At the HSE06 level, the complex formed by the vacancy and a bismuth substitutional (VSi–BiSi) in Si-I (net magnetization 2 μB (q = +1), 1 μB (q = 0)) (remark: the spin is unsure; may be a broken-symmetry spin state) shows an offset ΔQ of the potential energy curve minima for charge states +1 and 0 of 1.73 amu^½ Å and a maximum atomic displacement between charge states +1 and 0 of 0.17 angstrom.
At the HISS level, a hafnium self-interstitial (Hfᵢ) in monoclinic HfO₂ (net magnetization 1 μB (q = +3), 0 μB (q = +2)) shows an offset ΔQ of the potential energy curve minima for charge states +3 and +2 of 3.14 amu^½ Å and a maximum atomic displacement between charge states +3 and +2 of 0.16 angstrom.
According to DD-r2SCAN, interstitial Fe in β-Si3N4 (P63/m) (net spin 4 μB at charge +2 and 3 μB at charge +1) has an offset ΔQ of the potential energy curve minima for charge states +2 and +1 of 0.78 amu^½ Å and a maximum atomic displacement between charge states +2 and +1 of 0.06 angstrom.
According to r2SCAN, F on C's site next to a vacancy of Si in 4H-SiC (P63mc) (on the hexagonal site of C and the quasi-cubic site of Si, net spin 1 μB at charge 0 and 0 μB at charge -1) has an offset ΔQ of the potential energy curve minima for charge states 0 and -1 of 0.66 amu^½ Å and a maximum atomic displacement between charge states 0 and -1 of 0.06 angstrom.
According to r2SCAN, a vacancy of Ga next to a vacancy of O in InGaZnO4 (P2/m) (with its cations ordered, on the O site with 2 Ga + 2 Zn neighbours at a mean 1.99 Å, net spin 2 μB at charge +1 and 1 μB at charge 0) (remark: one charge is never the lowest (negative U)) has an offset ΔQ of the potential energy curve minima for charge states +1 and 0 of 1.13 amu^½ Å and a maximum atomic displacement between charge states +1 and 0 of 0.06 angstrom.
According to DD-r2SCAN, the complex formed by a hydrogen interstitial and substitutional hafnium on the silicon site (Hᵢ–Hf_Si) in alpha-quartz SiO₂ (P3₂21, no. 154) (net magnetization 1 μB (q = 0), 0 μB (q = -1), metastable geometry for q = -1) (remark: one charge is never the lowest (negative U)) has an offset ΔQ of the potential energy curve minima for charge states 0 and -1 of 6.38 amu^½ Å and a maximum atomic displacement between charge states 0 and -1 of 0.60 angstrom.
At the DD-r2SCAN level, the complex formed by the aluminum vacancy and substitutional beryllium on the aluminum site (VAl–BeAl) in 2H-AlN (net magnetization 1 μB (q = +1), 0 μB (q = 0), metastable geometry for q = 0) (remark: the same atoms are lower as another defect) shows an offset ΔQ of the potential energy curve minima for charge states +1 and 0 of 1.25 amu^½ Å and a maximum atomic displacement between charge states +1 and 0 of 0.12 angstrom.
According to DD-r2SCAN, the complex formed by the gallium vacancy and substitutional boron on the gallium site (VGa–BGa) in wurtzite GaN (P6₃mc, no. 186) (net magnetization 1 μB (q = +2), 0 μB (q = +1), metastable geometry for q = +1) (remark: the same atoms are lower as another defect; the spin is unsure; may be a broken-symmetry spin state) has an offset ΔQ of the potential energy curve minima for charge states +2 and +1 of 1.98 amu^½ Å and a maximum atomic displacement between charge states +2 and +1 of 0.20 angstrom.
According to HISS, substitutional molybdenum on the indium site (MoIn) in bixbyite In₂O₃ (6-coordinate In site, mean In–O bond length 2.19 Å, spin-only moments 0 μB (charge +3) and 1 μB (charge +2)) has an offset ΔQ of the potential energy curve minima for charge states +3 and +2 of 1.95 amu^½ Å and a maximum atomic displacement between charge states +3 and +2 of 0.11 angstrom.
At the r2SCAN level, substitutional cobalt on the zirconium site (CoZr) in baddeleyite (ZrO₂) (net magnetization 4 μB (q = -1), 3 μB (q = -2)) shows an offset ΔQ of the potential energy curve minima for charge states -1 and -2 of 1.66 amu^½ Å and a maximum atomic displacement between charge states -1 and -2 of 0.14 angstrom.